## MnFeP4O12 (space group #15)
r²SCAN+U results
elastic constant (C11): 76.9 GPa
elastic constant (C12): 38.8 GPa
elastic constant (C13): 42.8 GPa
elastic constant (C22): 129 GPa
elastic constant (C23): 60.8 GPa
elastic constant (C33): 88.1 GPa

## Mg2PdIn (space group P63/mmc)
r²SCAN results
volume: 19.8 Å³ per atom

## C6H12O4S (space group P21)
r²SCAN+rVV10 results
field gradient Vzz (S): -26.5 ×10²¹ V/m²
field gradient's asymmetry (S): 0.59
quadrupole coupling size (S): 44.5 MHz
highest NQR line (S): 23.5 MHz

## Mg2PtCu (space group #225)
r²SCAN results
colour CIELAB (L*): 84
colour CIELAB (a*): 6
colour CIELAB (b*): -4
colour CIELAB (C*): 7

## MgH2Cl2 (space group #12)
r²SCAN+rVV10 results
electrons per atom (filled shells, H 1s): 1.0
band centre from the valence band top (filled shells, H 1s): -2.33 eV
electrons per atom (filled shells, Cl 3p): 5.7
band centre from the valence band top (filled shells, Cl 3p): -1.17 eV

## CaNi2P4 (space group #139)
r²SCAN results
bulk modulus: 116 GPa

## NdIr2Si2 (space group #129), 193Ir Mössbauer spectroscopy
r²SCAN results
mean isomer shift against Ir metal: 0.62 mm/s

## V3AuN (space group #221)
r²SCAN results
bulk modulus: 191 GPa